First-principles data

Within DFT (LDA), Cd substituting for In in MgCuInTe3 (Cm) (1 in 6) is found to have a substitution energy of 0.47 eV. Within mBEEF, a neutral vacant copper site in InCu₂AuS₄ (I-42m) (32-atom supercell, referenced to the pure elements) (remark: doubtful: it includes the strain energy of another functional's geometry) is found to have a defect formation energy of 1.59 eV. A nitrogen atom occupying an oxygen lattice site (site 4 of 4) in RuBaO₄ (P2₁/c) (1 of 16 replaced) was studied in DFT-HSE06, where its substitution energy equals 3.11 eV. Within MACE-MPA-0 (machine-learned potential), the (001) surface of Ta2NbC3 (Cmcm) (6.7 Å film) is found to have a surface energy per unit area of 1.86 J/m2. The (11-20) surface of SrCoAsO6 (P312) (9.7 Å film) was studied in DFT-PBEsol, where its ionisation energy equals 6.70 eV. Pd₂Fe₅Cr (I4/mmm) was studied in vdW-DF2 (remark: doubtful), where its density of states N(E) averaged over approximately E_F ± 0.4 eV equals 1.083 states/eV per atom, its spin polarization around the Fermi energy equals -14.03 % and its maximum site-projected spin moment equals 1.898 μB. Within r2SCAN+D3(BJ)-ATM, a neutral silver antisite on the copper site (next to 2 Ag, 6 Cu and 4 Pd) in Cu₅AgPd₂ (I4/mmm) (32-atom supercell, referenced to the pure elements) is found to have a defect formation energy of 0.34 eV. Within HSE03, a Ca₄Sr₈Ba(100) slab (I4/m) (22.1-Å-thick slab) (remark: doubtful: it includes the strain energy of another functional's geometry) is found to have a surface energy per unit area of 0.41 J/m2.